Computed values

## wurtzite ZnO with Sc on 8.33% of the cation sites and compensating vacancies on 4.17% of the cation sites, stress-free, one quasi-random Zn42Sc4O48 cell
r²SCAN+rVV10 results
cell volume divided by the number of cation sites: 23.61 Å³
c/a: 1.565
average internal parameter u: 0.3961

## α-cristobalite SiO2(101) with 2.4 OSiMe3 and 2.4 OH per nm², C atom (in a molecule with no bond to the surface; bonded to 2 N) of intact adsorbed 1,3-dimethylimidazol-2-ylidene, coverage 0.61 per nm²
PBEsol ΔSCF on r²SCAN+rVV10 geometries results
remark: its lab check passed, but had no case like this; one of several forms of this termination
C 1s core-level binding energy (CLBE, from the surface's pre-adsorption vacuum level, aligned to one measured peak): 290.36 eV

## HfB2 (P6/mmm), F migration by the interstitial mechanism, in the fastest direction, within the (001) plane, under 1 bar each of HF and H2, as if the solution stayed dilute and no compound formed
r²SCAN+rVV10 + harmonic transition-state theory on rescaled r²SCAN geometries and vibrations results
remark: not checked against measurements
log₁₀[Φ/(atoms m⁻¹ s⁻¹)] at 100 °C: -80.3
log₁₀[Φ/(atoms m⁻¹ s⁻¹)] at 400 °C: -36.6
log₁₀[Φ/(atoms m⁻¹ s⁻¹)] at 800 °C: -16.3

## aqueous cleavage of the Si-Si bond of Si(OSiH3)2(SiH3)-SiH3 (a cluster model of silicon under its native oxide) by F⁻, 3 extra explicit H2O, [etchant] = 1 M, associative pathway
ωB97M-V/SMD//B3LYP-D4 results
remark: this method missed its lab check; B3LYP-D4 and ωB97M-V disagree, so the saddle may be misplaced
Gibbs free energy barrier at 25 °C (largest rise from the reactants or any preceding minimum): 55.0 kJ mol⁻¹
common logarithm of the transition-state theory (TST) rate per bond per second in 1 molar etchant at 25 °C: 3.2
log k2 (Eyring, per bond, k2 in M⁻¹ s⁻¹, 25 °C, infinite dilution): 3.2